Computed values

- GeSiO4 in C2221, +1% biaxial strain in the (001) plane: MACE-MPA-0 (machine-learned potential) elastic strain energy 0.542 meV per atom, half-trace of the in-plane stress tensor (compression negative) 0.560 GPa